{"formula": "pristine Ir(111)", "case": "surface Ir atom (bonded to 9 Ir, and to Cl of the adsorbate; level with the adsorbate-free surface's top heavy atom; one of 2 alike) beside intact adsorbed BCl3, areal coverage of 0.98 per square nanometer", "xc": "r2SCAN on r2SCAN+rVV10 geometries", "remark": "at best metastable, as a reacted form is lower", "atoms-in-molecules (AIM) charge on Ir in the ground state [e]": 0.08, "final-state partial charge on Ir from Bader analysis, including the charge of the core hole [e]": -0.08}